Computed values

crystal, system, theory, remark, initial-state O 1s core-level binding energy shift relative to the O average in the defect-free film [eV], initial-state chemical shift of the O 1s XPS binding energy from the same atom's defect-free value [eV]
amorphous In-Ga oxide (In:Ga = 3:1), "O atom (bonded to 2 In and 1 Ga; 3.14 Å from the defect) at an O vacancy (charge +2; the missing O was bonded to 3 In; nearest metals In at 2.4 Å, In at 2.6 Å, In at 2.8 Å, In at 2.8 Å and Ga at 2.9 Å)", DFT-r2SCAN, "not checked against measurements; a learned potential made the glass; without the cell's charged background, about 0.2 eV higher per unit of positive charge; with the core hole its sign may differ", 0.11, 0.12